DFT results

compound, space group, case, theory, result, observed
CuNbO5C, "P4mm, no. 99", -, r2SCAN+rVV10, formation enthalpy -1.64 eV per atom, -
ThAgNTe, "P4/nmm, no. 129", (102) surface plane, r2SCAN meta-GGA, γ_surf 0.66 J m⁻², -
CrMn3O2F4, "Ibca, no. 73", -, r2SCAN+U, average volume per atom 12.7 Å^3/atom, -
Fe4ZrP2, "P42/mnm, no. 136", "double counting: fixed, kelvin: 600", "r2SCAN+DMFT at 600 K with a fixed double counting, paramagnetic", charge gap of the paramagnetic DMFT solution 0.0 eV, -
dialuminum trisulfide, "Pnma, no. 62", -, r2SCAN meta-GGA, formation enthalpy -1.25 eV per atom, "Al2S3 (P61): formation enthalpy = -172.9 kcal/mol (298 K, combustion microbomb calorimetry)"
Bi2Ti2Ba, "I4/mmm, no. 139", -, DFT (PBEsol), magnetic moment per atom 0.00 μB per atom, -
Ga4Co3Li3, "P-3, no. 147", -, r2SCAN meta-GGA, average volume per atom 15.3 Å^3/atom, -
Ni2Co5, "C2/m, no. 12", -, the RPA on the volume (on r2SCAN's orbitals), RPA equilibrium volume 11.02 Å^3/atom, -